Computed values

Hf3Fe [Pm-3n, cubic]
functional: DFT (PBEsol)
remark: not the ground state
electronic density of states near the Fermi level (within about 0.2 eV): 1.436 states/eV per atom
DOS spin polarization near E_F: -14.45 %
stiffness matrix element C11: 140.7 GPa
stiffness matrix element C12: 81.68 GPa
stiffness matrix element C44: -55.14 GPa
largest on-site spin moment: 1.436 μB

Ba2Pt2Pd2P3 [I-4m2, tetragonal]
functional: r2SCAN meta-GGA
enthalpy of formation: -0.96 eV/atom

CoNi2Pd [P4/mmm, tetragonal], biaxial ε_∥ = +2%, (001) plane
functional: DFT (PBEsol)
strain component in the direction normal to (001): -2.601 %

Cd3ZnSeTe3 [P3m1, trigonal]
functional: r2SCAN meta-GGA
hole effective mass (harmonic mean over directions): 0.267 m₀
isotropic shear modulus μ (Hill approximation): 16.13 GPa
Hill Young's modulus E_H: 43.21 GPa
stiffness matrix element C11: 66.54 GPa
stiffness matrix element C12: 35.36 GPa

InAl2N2Sb [P3m1]
functional: PET-OMAD-S (machine-learned potential)
wavenumber of the lowest-lying optical phonon at the Brillouin zone centre (negative if imaginary): 27.72 cm⁻¹

TaCoSi [Pnma, orthorhombic]
functional: PET-OMat-S (machine-learned potential)
enthalpy of formation: -0.71 eV/atom

Be2Cd3Se4Te [Imm2, orthorhombic]
functional: r2SCAN meta-GGA
electron effective mass: 0.14 m₀

MoSeTe, 2D sheet
functional: Stillinger-Weber (force field)
average in-plane Young's modulus of the sheet: 88.76 N/m

Cr4Mo [R-3m, rhombohedral]
functional: optPBE-vdW
electronic density of states near the Fermi level (within about 0.2 eV): 0.764 states/eV per atom

CoRh2Se4 [C2/m, monoclinic]
functional: DFT (PBEsol)
shortest center-to-vertex distance in the Rh coordination polyhedron: 2.432 angstrom
largest Rh–ligand distance in the first coordination shell: 2.739 angstrom

Ca3YTe4 [Cmmm, orthorhombic]
functional: PET-OMAD-S (machine-learned potential)
isotropic shear modulus μ (Hill approximation): 26.80 GPa
Hill Young's modulus E_H: 65.95 GPa
Voigt-Reuss-Hill Poisson ratio ν_VRH: 0.231
v_L (polycrystal): 3.925 km/s
transverse sound velocity v_t of the polycrystalline aggregate: 2.322 km/s
Debye temperature from elastic constants: 246.3 K

Zr2CoN2 [I4/mmm, tetragonal]
functional: MACE-MPA-0 (machine-learned potential)
bulk modulus B: 234 GPa